Simulation summary

Formula; Method; Remark; Result; experiment
titanium disulfide (0001) on hexagonal cadmium selenide (0001)A; r2SCAN+rVV10; -; "separation work 0.363 J/m2; shortest nearest-neighbor distance across the interface 2.92 Å; interface dipole potential step ΔV 0.236 eV"; -
film of gold(110) on hexagonal cadmium sulfide (10-10); r2SCAN+rVV10 with HSE06 band edges; this method failed a lab check: a barrier's change between two metals on one substrate; "Schottky barrier to the conduction band 0.482 eV; Schottky barrier to the valence band 1.71 eV"; Au on CdS: Schottky barrier for electrons 0.8 eV (photoemission)
monolayer ZrS2 on Ag(111); r2SCAN+rVV10; -; "unrelaxed work of adhesion 0.850 J/m2; height of the monolayer above the substrate surface 2.50 Å; work function Φ of the contact 4.45 eV; VL shift on addition of the two-dimensional layer 0.758 eV"; -
bilayer TiNbS4; r2SCAN+rVV10; -; "normal stiffness per unit area 75.4 GPa/nm; shear stiffness per unit area 24.6 GPa/nm; interlayer gap d_gap (nucleus to nucleus) 2.88 Å"; -